Simulation summary

| Formula | Case | Method | Remark | Result |
|---|---|---|---|---|
| 4H-SiC:Se (P63mc, [Se] = 3.0×10²¹ cm⁻³, 6.25% of C sites) | periodic neutral impurity centers of 3m symmetry, hexagonal site with a first shell of 4 Si, pristine r2SCAN lattice vectors, non-SOC calculation | r²SCAN | not checked against measurements; the structure may be peculiar to so small a cell; another form is close in energy, and other methods may prefer it; the conduction band edge is ill-defined | fourth-lowest split CBM level, shift on doping 0.323 eV; spectral weight fraction of the fourth-lowest component of the split conduction band edge 25 % |
| 2H-WS<sub>2</sub> (P63/mmc) with a substitutional Ru_W density of 7.7×10²⁰ cm⁻³ (4.17% of the W sublattice) | bulk vdW solid, neutral dopant array, undoped-host lattice parameters from r2SCAN+rVV10, site point group mm2, SOC off | r2SCAN on r2SCAN+rVV10 geometries | not checked against measurements; another form is close in energy, and other methods may prefer it | fourth-lowest split CBM level, shift on doping 0.038 eV; spectral weight fraction of the fourth-lowest component of the split conduction band edge 18 %; shift on doping of the fifth-lowest level into which the conduction band edge splits 0.283 eV; spectral weight of the fifth-lowest level into which the conduction band edge splits 11 % |
| GaAlAs2 (P-4m2) with C on 3.12% of the Ga sites (3.4×10²⁰ cm⁻³) | ordered alloy, periodic array of neutral dopants, at the undoped r2SCAN lattice, no spin-orbit coupling | r²SCAN | not checked against measurements | fourth-lowest split CBM level, shift on doping 0.267 eV; spectral weight fraction of the fourth-lowest component of the split conduction band edge 12 % |